Calculated properties

Compound, Symmetry, Case, Functional, Remark, Result
Nb4N5, I4/m, +0.8% biaxial strain in the (001) plane, HSEsol, -, density of states N(E) averaged over approximately E_F ± 0.2 eV 0.159 states/eV per atom; E(ε) − E(0) 2.859 meV atom⁻¹; mean biaxial stress (tension positive) 5.136 GPa
YZnGa5, P4/mmm, -, HSE06 hybrid DFT, without LO-TO splitting, highest-frequency Γ mode without LO–TO splitting 219 cm^-1
BiBrCa₄Te₂, "I4/mmm, no. 139", -, HSE06 hybrid DFT, -, E_f -1.6 eV per atom
Cd₂STe₄Zn₃, "R3m, no. 160", -, GGA-PBEsol, -, Voigt–Reuss–Hill shear modulus 18.34 GPa; Young's modulus E in the Hill approximation 48.77 GPa; elastic stiffness coefficient c11 72.10 GPa; elastic stiffness coefficient c12 33.98 GPa; elastic stiffness coefficient c13 31.94 GPa